[PET-OMat-S+D3(BJ) (machine-learned potential)] Na3CaYSe4 in #215, strontium incorporated on the yttrium sublattice (Sr(Y)), 1 out of 4: substitution energy E_sub = 0.62 eV
[r2SCAN+D4] Ga3NAs2 in #44, (100) face, film 7.5 angstroms in thickness (remark: doubtful: it includes the strain energy of another functional's geometry): surface energy per unit area = 0.77 J/m^2
[rev-vdW-DF2] Sn2Ge2SSe3 in #6, two-dimensional (2D) nanosheet, 2-layer slab (remark: doubtful): cleavage energy = 0.42 J/m^2
[HSE06@PBE] fluorite-type SrCl2 in Fm-3m, (111) surface, 12.0 Å film: ionization energy = 8.23 eV
[PBEsol] tin dioxide in #152, (0001) face, film 8.3 angstroms in thickness: average nearest-neighbour interatomic distance = 1.955 angstrom, slab thickness d between the centres of the outermost atoms = 6.094 angstrom, shortest interatomic contact = 1.921 angstrom
[LDA] In4GaP5 in Cm, neutral Ga-on-P antisite (site 2 of 5), 30-atom cell, from the pure elements (remark: doubtful: it includes the strain energy of another functional's geometry): formation energy = 2.03 eV
[PBE] FeNiB2, (010) film, about 9 Å thick (on the ordered crystal's own axes), with Mn for the outermost Fe: calculated electronic band gap = 0.00 eV
[PBE] WNbS3Te in #156, selenium incorporated on the sulfur sublattice (Se(S)) (site 2 of 3), 1 out of 12 (remark: doubtful): density of states N(E) averaged over approximately E_F ± 0.4 eV = 0.513 states/eV per atom
[PET-OMat-S+D3(BJ) (machine-learned potential)] In4TeSe2S in #156, chlorine incorporated on the selenium sublattice (Cl(Se)) (site 2 of 2), 1 out of 8: substitution energy E_sub = -0.29 eV
[r²SCAN] MgAgAs-type LuAuSn, (110) face, film 7.1 angstroms in thickness: density of states N(E) averaged over approximately E_F ± 0.2 eV = 0.903 states/eV per atom
[PBEsol] Ag2CuAl2 in #71: volume = 15.2 A^3/atom
[PBEsol+D3] Cd2ZnSSe2 in #8, copper incorporated on the zinc sublattice (Cu(Zn)) (next to 1 S and 3 Se), doped with 16.7% copper (remark: doubtful: the moment doesn't fit the electron count, so bands are partly filled on this k-mesh): cell spin magnetic moment = 0.549 Bohr magnetons, maximum local spin moment = 0.186 Bohr magnetons